DFT results

## an N vacancy with added H near the interface of Al2O3 on GaN(0001), 0.9 Å into the GaN from interface 2, the N face, (000-1), of GaN against Al2O3
hybrid DFT (HSE06) results
remark: one site in one model; includes a wider rearrangement of the stack; the passivant doesn't stay bonded at the defect; an unsure charge correction; not checked against measurements
energy released on binding a free H atom with the Fermi level in the middle of the GaN band gap: 2.31 eV

## N on Si's site with added H near the interface of nitrided SiO2 on Si(001), in the silicon, 2.6 Å away from interface 1
DFT (r2SCAN) results
remark: one site in one model; includes a wider rearrangement of the stack; not checked against measurements
detachment energy of hydrogen as a free atom, with the charge state staying at -1: 3.30 eV
detachment energy of hydrogen as a free atom, with the charge state staying at -2: 3.11 eV
binding energy relative to an isolated H atom with the Fermi level at the Si conduction band minimum (positive = bound): 3.30 eV